Calculated properties

| compound | case | theory | remark | result |
|---|---|---|---|---|
| indium phosphide | hydrogen in an interstitial position paired with an indium vacancy defect, spin-1/2 center with charge -1, near-Cs symmetry | r2SCAN on HSE06 geometries | - | net spin on all the H atoms 0.01 electrons; net spin on all the In atoms 0.03 electrons; net spin on all the P atoms 0.96 electrons |
| zircon-type ZrSiO4 | hydrogen in an interstitial position, charge state 0, total spin 1/2, approximate point group C1 | PBEsol on HSE06 geometries | this charge is never the stable one | net spin on all the H atoms 0.02 electrons; net spin on all the O atoms 0.21 electrons; net spin on all the Si atoms 0.03 electrons; net spin on all the Zr atoms 0.75 electrons |